Calculated properties

We ran one-shot HSE06 on r2SCAN+rVV10 orbitals and geometries on a freestanding (001)-oriented monoclinic ZrO2 (P21/c) thin film with a thickness of 6 cation layers (2×1 cell, bare, doped with 2 Nd for Zr and 1 O vacancy per 54 Å² cell, dopants in the middle layers) (remark: not checked against measurements; the doped film is only metastable; includes a rearrangement of a face) and found that its Nd solution energy with hexagonal Nd2O3 as source and monoclinic ZrO2 as sink is 0.349 eV per Nd.
When a free-standing (110) film of 6 cation layers cut from rutile (P42/mnm) TiO2 (2×1 cell, bare, doped with 2 Nd for Ti and 1 O vacancy per 38 Å² cell, dopants in the second cation layer) is calculated with r2SCAN on r2SCAN+rVV10 geometries (remark: not checked against measurements), the solution energy (taking up hexagonal Nd2O3 and giving off rutile TiO2) is 0.541 eV per Nd and the doping-induced change in the vacuum level difference (dopant-side surface minus opposite surface) is 0.18 eV.